Calculated properties

Formula & Space group & Case & Functional & Remark & Kinetic barrier to dissociative adsorption of NH$_3$ gas with the r2SCAN meta-GGA [eV] \\
\hline
Al$_9$Nb$_3$Ti$_4$ & P4/mmm & (101) surface plane & DFT-r2SCAN & on the Ti2NbAl5 side of (101), with the saddle 0.39 eV below the gas & 0.00 \\
Ge$_4$Tm$_2$V$_3$ & P2$_1$/c & (100) surface plane & DFT-r2SCAN & on (100), with the saddle 0.35 eV below the gas & 0.00 \\
MAX-phase CGaTa$_2$ & - & (0001) surface plane & DFT-r2SCAN & on the Ta side of (0001), with the saddle 0.24 eV below the gas & 0.00 \\
Al$_2$NbTi$_3$ & P$\bar{3}$m1 & (11$\bar{2}$0) surface plane & DFT-r2SCAN & on (11−20), with the saddle 0.45 eV below the gas & 0.00 \\